Simulation summary

crystal	symmetry	experiment	functional	theoretical density [g cm⁻³]	energy relative to competing phases [meV/atom]
GaSeBr	P3m1	GaSeBr (phase not stated): density 3.96 g/cm³	r2SCAN+D4	4.60	14